Calculated properties

| crystal | symmetry | system | method | result |
|---|---|---|---|---|
| Ti3Mg5 | I4/mmm, #139 | - | PET-OMAD-S (machine-learned potential) | lowest ω_opt(Γ) (< 0 if imaginary) 136.0 1/cm |
| IrRbKCsH6 | F-43m, #216 | - | PBEsol | lowest ω_opt(Γ) (< 0 if imaginary) 78.64 1/cm; mean clamped-ion dielectric constant 3.639; mean long-wavelength refractive index 1.907; Δn (ne − no) 0.000 |
| Al2NP | P3m1, #156 | ε_biax = +1.6% in the (11-20) plane, all other strains zero | PBEsol | lowest ω_opt(Γ) (< 0 if imaginary) 148.1 1/cm |
| LiNa3Cs2AsP | Pm, #6 | - | HSE06 | lowest ω_opt(Γ) (< 0 if imaginary) 37.04 1/cm |
| Au2InPd2Sb | P-4m2 | - | PET-OMAD-S (machine-learned potential) | lowest ω_opt(Γ) (< 0 if imaginary) 55.97 1/cm |
| NbFr2OF5 | I4mm, #107 | uniaxial ε_[100] = -4.5%, ε⊥ = 0 | PBEsol | lowest ω_opt(Γ) (< 0 if imaginary) 33.58 1/cm; mean clamped-ion dielectric constant 2.427; mean long-wavelength refractive index 1.558 |
| K3RbN4F2 | Cm, #8 | at p = 5 GPa | r2SCAN | lowest ω_opt(Γ) (< 0 if imaginary) 83.72 1/cm |
| chalcopyrite CuBSe2 | I-42d | -4.5% biaxial strain in the (100) plane | HISS+SOC | lowest ω_opt(Γ) (< 0 if imaginary) 67.58 1/cm |